formula & symmetry & system & method & remark & result \\
\hline
tetragonal CaMnP₂W & I4̄m2 & +2% uniaxial strain along [100], other dimensions held & PET-OMat-S (machine-learned potential) & - & strain energy 2.665 meV/atom; σ_uniaxial (tensile > 0) 2.321 GPa \\
trigonal Cl₆CsNiRh & P3̄1m & +4.5% shear strain between [11-20] and [1-100] & MACE-MPA-0 (machine-learned potential) & - & strain energy 2.372 meV/atom; shearing stress 0.545 GPa \\
trigonal Al₄As₃In₂P₃ & P3m1 & +1.5% biaxial strain in the (0001) plane & PET-OMAD-S (machine-learned potential) & - & strain energy 4.603 meV/atom; average of the two in-plane principal stresses (tension taken as positive) 2.071 GPa \\
Lu3CuO6 & P-1 & -1.5% uniaxial strain along [010] & PBEsol & - & strain energy 2.626 meV/atom; σ_uniaxial (tensile > 0) -4.416 GPa \\
trigonal BaPb₂Te₃ & P3̄m1 & +1% biaxial strain in the (0001) plane, other dimensions held & MACE-MPA-0 (machine-learned potential) & - & strain energy 1.816 meV/atom; average of the two in-plane principal stresses (tension taken as positive) 0.744 GPa \\
trigonal Mg₅P₄Sr & P3̄m1 & +2.25% shear strain between [11-20] and [0001] & r2SCAN & - & strain energy 1.261 meV/atom; shearing stress 0.848 GPa \\
CdZn4Se4Te & R3m & +2% biaxial strain in the (0001) plane & PET-OMat-S (machine-learned potential) & - & strain energy 5.392 meV/atom; average of the two in-plane principal stresses (tension taken as positive) 1.659 GPa \\
triclinic FLuO₃Se & P1̄ & -1.5% biaxial strain in the (001) plane & HSE06 & doubtful & strain energy 5.100 meV/atom; average of the two in-plane principal stresses (tension taken as positive) -2.515 GPa \\
orthorhombic P₂W & Cmc2₁ & +4.5% shear strain between [001] and [100] & MACE-MPA-0 (machine-learned potential) & - & strain energy 13.51 meV/atom; shearing stress 6.510 GPa \\
orthorhombic AuBaScTe₃ & Cmcm & -0.8% biaxial strain in the (001) plane & r2SCAN & - & strain energy 1.187 meV/atom; average of the two in-plane principal stresses (tension taken as positive) -0.789 GPa \\
tetragonal AuCuIn₈Ni₂ & P422 & +2.25% shear strain between [001] and [110] & PET-MAD-S 1.6 (machine-learned potential) & - & strain energy 0.349 meV/atom; shearing stress 0.236 GPa \\
orthorhombic MoO₁₂W₃ & Pmmm & +1.6% biaxial strain in the (010) plane, other dimensions held & r2SCAN & - & strain energy 11.47 meV/atom; average of the two in-plane principal stresses (tension taken as positive) 8.599 GPa \\
rhombohedral As₄Te₃ & R3̄m & -2.4% biaxial strain in the (0001) plane & r2SCAN+D3(BJ) & - & strain energy 8.748 meV/atom; average of the two in-plane principal stresses (tension taken as positive) -2.114 GPa \\
CrCo3S4 & P-43m & +2% biaxial strain in the (001) plane, other dimensions held & optB88-vdW & - & strain energy 6.686 meV/atom; average of the two in-plane principal stresses (tension taken as positive) 2.997 GPa \\
In5PAs4 & Imm2 & +1.5% biaxial strain in the (100) plane & GFN1-xTB (tight binding) & - & strain energy 3.121 meV/atom; average of the two in-plane principal stresses (tension taken as positive) 1.221 GPa \\
hexagonal BiGeRb & P6₃mc & +3.6% shear strain between [1-100] and [0001] & PET-OMAD-S (machine-learned potential) & - & strain energy 1.512 meV/atom; shearing stress 0.354 GPa \\
orthorhombic Ge₄SeTe₃ & Pmc2₁ & +3% biaxial strain in the (001) plane & r2SCAN+rVV10 & - & strain energy 13.70 meV/atom; average of the two in-plane principal stresses (tension taken as positive) 2.610 GPa \\
wurtzite CdO & - & -1% uniaxial strain along [11-20] & LDA & - & strain energy 0.207 meV/atom; σ_uniaxial (tensile > 0) -0.432 GPa \\
Zr2SOH2Br2 & Pm & +1.2% shear strain between [100] and [010] & MACE-MPA-0+D3(BJ) (machine-learned potential) & - & strain energy 0.498 meV/atom; shearing stress 0.787 GPa \\
tetragonal Cl₅STl₂V & I4mm & +2% biaxial strain in the (001) plane & PET-OMat-S (machine-learned potential) & - & strain energy 1.080 meV/atom; average of the two in-plane principal stresses (tension taken as positive) 0.303 GPa \\
cubic Cs₂F₆NaZn & Fm3̄m & +0.5% biaxial strain in the (111) plane & r2SCAN & - & strain energy 0.211 meV/atom; average of the two in-plane principal stresses (tension taken as positive) 0.401 GPa \\
In3GaSe3S & Cm & -2% biaxial strain in the (100) plane & MACE-MPA-0+D3(BJ) (machine-learned potential) & - & strain energy 7.364 meV/atom; average of the two in-plane principal stresses (tension taken as positive) -2.184 GPa \\
orthorhombic MoO₈Ta₂ & Cmm2 & +2.4% biaxial strain in the (100) plane, other dimensions held & SevenNet-l3i5 (machine-learned potential) & - & strain energy 17.43 meV/atom; average of the two in-plane principal stresses (tension taken as positive) 7.369 GPa \\
Ti5MoFe6 & Immm & +3.6% uniaxial strain along [100], other dimensions held & EAM (force field) & - & strain energy 13.50 meV/atom; σ_uniaxial (tensile > 0) 8.335 GPa \\
tetragonal NaNbO₃ & P4mm & +5.4% shear strain between [001] and [110] & SevenNet-0 (machine-learned potential) & - & strain energy 5.190 meV/atom; shearing stress 2.445 GPa \\
orthorhombic CdMg₂S₂Te & Cmc2₁ & +3% biaxial strain in the (001) plane & PBEsol & - & strain energy 10.76 meV/atom; average of the two in-plane principal stresses (tension taken as positive) 2.175 GPa \\
tetragonal FeIrSi₂Y & I4̄m2 & -2% biaxial strain in the (001) plane & MACE-MPA-0 (machine-learned potential) & - & strain energy 10.68 meV/atom; average of the two in-plane principal stresses (tension taken as positive) -5.453 GPa \\
monoclinic Mo₂Te₆W & C2/m & +1.2% biaxial strain in the (001) plane & rVV10 & - & strain energy 1.788 meV/atom; average of the two in-plane principal stresses (tension taken as positive) 0.892 GPa \\
cubic Ni₄PdTi & F4̄3m & -1.2% uniaxial strain along [001] & EAM (force field) & - & strain energy 0.863 meV/atom; σ_uniaxial (tensile > 0) -1.825 GPa \\
CsKMoOF5 & Imm2 & -1% biaxial strain in the (010) plane & SevenNet-l3i5 (machine-learned potential) & - & strain energy 0.137 meV/atom; average of the two in-plane principal stresses (tension taken as positive) -0.105 GPa \\
MnV5B8 & C2 & -0.5% biaxial strain in the (100) plane & PET-OMat-S (machine-learned potential) & - & strain energy 0.952 meV/atom; average of the two in-plane principal stresses (tension taken as positive) -3.526 GPa \\
Ti4Mn3Rh & P4/mmm & -4.5% uniaxial strain along [110], other dimensions held & r2SCAN & doubtful & strain energy 28.49 meV/atom \\